With PW91, we obtain for a F substitutional on N (next to 1 Nb and 5 Zr) in Zr3NbN4 (Cmmm) (1 in every 16 substituted) (remark: doubtful: it includes the strain energy of another functional's geometry) a substitution energy E_sub of 0.54 eV.
With GGA-PBEsol, we obtain for a Ti substitutional on vanadium in CoV2O6 (C2/m) (1 in every 6 substituted) (remark: doubtful) a substitution energy E_sub of -1.02 eV.
With LAK, we obtain for Sn substituting for Al in Zr2AlN (P63/mmc) (1 in 8) (remark: doubtful: it includes the strain energy of another functional's geometry) a substitution energy E_sub of 0.05 eV.
With rev-vdW-DF2, we obtain for a Zr substitutional on Ti in HfTiGe2Si2 (F222) (1 in every 6 substituted) (remark: doubtful: it includes the strain energy of another functional's geometry) a substitution energy E_sub of -0.40 eV.
With MACE-MPA-0+D3(BJ) (machine-learned potential), we obtain for a Sn substitutional on In in InGa3Se4 (P3m1) (1 in every 4 substituted) a substitution energy E_sub of 0.22 eV.
Calculations on As substituting for P in LiPF6 (R-3) (1 in 4) with GGA-PBEsol (remark: doubtful: two programs disagree under PBEsol) yield a substitution energy E_sub of 3.08 eV.
With r²SCAN, we obtain for a Cl substitutional on Br in SrHBr (P4/nmm) (1 in every 16 substituted) a substitution energy E_sub of -0.39 eV.
With revPBE, we obtain for a Hg substitutional on Ga in Al3GaO6 (R3) (1 in every 4 substituted) (remark: doubtful: it includes the strain energy of another functional's geometry) a substitution energy E_sub of 5.82 eV.
With PET-OMat-S (machine-learned potential), we obtain for a Sb substitutional on Mg in sellaite (MgF2) (-2.4% biaxial strain in the (001) plane, 1/8 doping) a substitution energy E_sub of 7.57 eV.
With AM05, we obtain for an Al substitutional on Sn in SnGeTe2 (Cm) (1 in every 9 substituted) (remark: doubtful: it includes the strain energy of another functional's geometry) a substitution energy E_sub of 0.50 eV.
With DFT-LDA, we obtain for an Al substitutional on Si in SiC (Imm2) (-3% biaxial strain in the (110) plane, 1/16 doping) (remark: doubtful: it includes the strain energy of another functional's geometry) a substitution energy E_sub of 1.96 eV.
Calculations on Sn substituting for Ga in InGaZnO4 (R3m) (1 in 4) with RPBE (remark: doubtful: it includes the strain energy of another functional's geometry) yield a substitution energy E_sub of 2.08 eV.
With GGA-PBEsol, we obtain for N substituting for O in HfO2 (P42/nmc) (1 in 16) a substitution energy E_sub of 5.59 eV.
Calculations on a Zr substitutional on Ta (site 2 of 3) in Ta3NbN4 (Pmm2) (1 in every 12 substituted) with MACE-MPA-0 (machine-learned potential) yield a substitution energy E_sub of -0.46 eV.
Calculations on Sc substituting for Zr in HfZrN2 (P-3m1) (1 in 8) with GGA-PBEsol (remark: doubtful: it includes the strain energy of another functional's geometry) yield a substitution energy E_sub of -0.18 eV.
Calculations on an O substitutional on B in CrB (Cmcm) (1 in every 12 substituted) with GGA-PBEsol yield a substitution energy E_sub of 0.73 eV.
With PET-OMat-S (machine-learned potential), we obtain for W substituting for Mo in MoN (Amm2) (under -3% of biaxial strain in the (10-10) plane, 1 in 16) a substitution energy E_sub of 0.41 eV.
Calculations on a Ga substitutional on Ge (site 2 of 2) in HfZrGe2O8 (I-4) (1 in every 4 substituted) with GGA-PBE (remark: doubtful: it includes the strain energy of another functional's geometry) yield a substitution energy E_sub of 1.07 eV.
Calculations on a Mo substitutional on Ti (site 2 of 2) in ZrTi2H3 (Pm) (1 in every 8 substituted) with SevenNet-l3i5 (machine-learned potential) yield a substitution energy E_sub of 1.26 eV.
Calculations on a P substitutional on As in LiBeAs (P4/nmm) (1 in every 8 substituted) with DFT-LDA (remark: doubtful: it includes the strain energy of another functional's geometry) yield a substitution energy E_sub of -0.21 eV.
Calculations on a Ge substitutional on Ga in In2GaAlSb4 (Pmm2) (1 in every 4 substituted) with rSCAN (remark: doubtful: it includes the strain energy of another functional's geometry) yield a substitution energy E_sub of 1.18 eV.
Calculations on Sn substituting for Ga in GaAlO3 (R32) (1 in 8) with GGA-PBEsol yield a substitution energy E_sub of 3.34 eV.
Calculations on an Al substitutional on Ge in GeSb2Te4 (R-3m) (1 in every 4 substituted) with r²SCAN yield a substitution energy E_sub of -1.07 eV.
Calculations on a Te substitutional on Se in MgZnSSe (P3m1) (1 in every 9 substituted) with MACE-MPA-0+D3(BJ) (machine-learned potential) yield a substitution energy E_sub of 0.81 eV.